First-principles data

Task: estimate the r²SCAN result for an O atom (bonded to 3 In and 1 Zn; 2.88 Å from the defect) at an O vacancy holding two H (charge +2; as one H on metal and a hydroxyl; the missing O was bonded to 2 In, 1 Ga and 1 Zn; nearest metals Zn at 1.8 Å, Ga at 1.9 Å, In at 2.8 Å, In at 2.8 Å and In at 3.2 Å) in amorphous mixed oxide of indium, gallium and zinc in the atomic proportions 3:2:1 (remark: not checked against measurements; a learned potential made the glass; without the cell's charged background, about 0.2 eV higher per unit of positive charge; with the core hole its sign may differ).
Answer: initial-state contribution to the O 1s binding energy shift from the average over O atoms in the defect-free film 0.68 eV and ΔE_B(O 1s, initial state) with respect to the same site in the defect-free cell 0.27 eV

Q: What does r2SCAN+rVV10 give for MoF6 on clean MgO(100) (associative (non-dissociative) adsorption at 0.71 nm⁻²) (remark: a bond of the surface opens)?
A: The total Bader charge summed over the adsorbate atoms, net of nuclear charge is -0.66 e and the vacuum-level change caused by the adsorbate is 1.04 eV.

Task: estimate the r2SCAN on HSE06 geometries result for a Ni-for-La substitution in A-type La2O3 (charge -2, spin 1/2, about C1 symmetry, nucleus: O with 4 La at 2.32 to 2.69 Å, 3.36 Å from the atom with the most spin).
Answer: ¹⁷O quadrupole coupling constant -1.48 MHz and local spin population from Voronoi analysis 0.012 electrons

Q: What does DD-RSH-CAM give for a Sn-for-Te substitution in rhombohedral Bi2Te3 (space group R-3m) (Wyckoff 6c, local environment 3 × Bi and 2 × Te, avg. neighbor distance 3.36 Å) (remark: a lower state may be missing; a further charge may be stable; this method missed its lab check)?
A: The lowest charge state that is stable is -2 e.

Q: What does PBEsol on HSE06 geometries give for a La-for-Zr substitution adjacent to a vacant O site in baddeleyite (ZrO2) (charge +2, spin 1/2, on the O site with 3 Zr at a mean 2.09 Å, about C1 symmetry, nucleus: O with 3 Zr at 2.15 to 2.62 Å and 1 O at 2.43 Å, with the most spin)?
A: The ¹⁷O A_iso is -24.1 MHz, the anisotropic ¹⁷O hyperfine coupling constant b (A∥ = a + 2b) is -80.6 MHz, the ¹⁷O quadrupole coupling constant is -7.42 MHz and the local spin population from Voronoi analysis is 0.544 electrons.

Q: What does PBEsol ΔSCF on r2SCAN+rVV10 geometries give for a Cl atom (in Cl3Ti; bonded to Ti) of the adsorbed product of the step TiCl4 → TiCl3* + Cl* on pristine Pt(111) (adsorbed at an areal density of 0.94/nm²) (remark: its lab check passed, but had no case like this; the program warned about the relaxation's electronic state; the product may have lower forms)?
A: The Cl 2p3/2 core-level binding energy relative to E_F (calibrated against one experimental peak) is 198.02 eV.

Task: estimate the ωB97M-V/SMD//B3LYP-D4 result for the second intermediate in the aqueous cleavage of the Hf-O bond of Hf(OH)3-OZr(OH)3 (a cluster model of doped or mixed HfO2) by HF2⁻ (3 further explicit waters, etchant at 1 mol/L, a path on which the metal first binds the new group; at this point: with the bond whole and a new group other than water on the metal).
Answer: WBI of the Hf–O bond to the leaving group 0.42

Q: What does r²SCAN give for a perfect crystal of fcc Cu (pulled normal to (320) at 0 K with the lateral lattice held and no shear, in its smallest cell, which allows no slip, tension positive)?
A: The stress along the loading direction at 0% strain is 0.0 GPa, the stress along the loading direction at 3% strain is 6.2 GPa, the stress along the loading direction at 6% strain is 11.0 GPa, the stress along the loading direction at 9% strain is 14.7 GPa, the stress along the loading direction at 12% strain is 17.1 GPa and the stress along the loading direction at 15% strain is 18.7 GPa.

Q: What does r2SCAN+rVV10 give for Ce-substituted Pca2₁ Hf0.5Zr0.5O2, 12.5% of cation sites (ε_xx = ε_yy = 0% referred to the polar phase's (111) plane, this phase's own lowest-energy orientation, one SQS realization, Hf14Zr14Ce4O64) (remark: not checked against measurements)?
A: The shortest lattice parameter of the pseudocubic cell is 5.099 Å, the intermediate-length cell edge in the pseudocubic setting is 5.129 Å and the length of the longest pseudocubic cell edge is 5.283 Å.

Task: estimate the HSE result for an Y-for-Al substitution adjacent to a Zn-for-Al substitution in α-Al2O3 (charge +1, spin 1, about C1 symmetry, nucleus: O with 4 Al at 1.88 to 2.04 Å, 2.45 Å from the atom with the most spin).
Answer: l = 1 component of the spin population in the atom's PAW sphere 0.131 electrons

Q: What does DD-PBE0 on HSE06 geometries give for an interstitial Rh atom in wurtzite GaN (space group P6_3mc) (charge +2, spin 1/2, about Cs symmetry, nucleus: Ga with 4 N at 1.82 to 2.07 Å and 1 Rh at 2.29 Å, 2.29 Å from the atom with the most spin) (remark: the isotropic part lacks core polarization)?
A: The A_iso(⁶⁹Ga) is -29.3 MHz and the Ga-69 dipolar hyperfine constant A_dip (A∥ = A_iso + 2A_dip) is 1.53 MHz.

Task: estimate the RPBE at r2SCAN's lattice result for an Al-for-Si substitution adjacent to an interstitial Cu atom in alpha-quartz SiO2 (q = +1, point group C1).
Answer: average distance between the defect Al atom and 2 neighboring O atoms 1.695 Å

Task: estimate the PBEsol ΔSCF on r2SCAN geometries result for an In-for-Hf substitution adjacent to a Sn-for-Hf substitution in monoclinic HfO2 (space group P2_1/c) (charge -1, atom: O with 2 Hf at 2.12 to 2.24 Å, 1 Sn at 2.14 Å and 1 In at 2.26 Å, 2.1 Å from the defect) (remark: such values missed their lab check).
Answer: O 1s BE shift referenced to the same crystallographic site in the pristine host -0.37 eV and O 1s binding energy minus its site-averaged value in the defect-free lattice -0.14 eV

Task: estimate the r2SCAN+rVV10 result for the reaction SiH4(g) → SiH3* + H* (dissociative adsorption) at the two atoms of one dimer (bare Si and bare Si) on otherwise H-saturated 3C-SiC(001)-2×1 slab (1.52 nm² surface cell) (remark: not checked against measurements).
Answer: precursor-state adsorption energy before reaction (negative = bound) -0.52 eV and product energy referenced to the separated reactants -3.08 eV

Task: estimate the transition-state theory on HSE06-D3(BJ)//r2SCAN+rVV10 result for the reaction H2S → SH* + H* (dissociative adsorption) on bare Ge(100), with buckled dimers (p(2×2)) (1.28 nm² cell) (remark: r2SCAN+rVV10 missed its lab check on barriers).
Answer: log10 k (s⁻¹) for barrier crossing from the adsorbed state, 100 °C 8.9, log10 k (s⁻¹) for barrier crossing from the adsorbed state, 200 °C 9.5, log10 k (s⁻¹) for barrier crossing from the adsorbed state, 300 °C 9.9 and log10 k (s⁻¹) for barrier crossing from the adsorbed state, 400 °C 10.2

Task: estimate the HSE06-D3(BJ)//r2SCAN+rVV10 with a CCSD(T) cluster correction result for the etch step (*Si)Si(OH)3 + HF(g) → *SiH + SiF(OH)3(g) (HF breaking the last Si-Si back bond; once the site has reacted with 2 H2O) on Si(110):H (1 H per top Si) (1.25 nm² surface cell) (remark: not checked against measurements; may include the relief of strain in an etched pit).
Answer: reaction energy from separated reactants to separated products -2.89 eV, E(adsorbed products) − E(separated reactants) -3.19 eV and desorption energy E_des of the volatile product 0.30 eV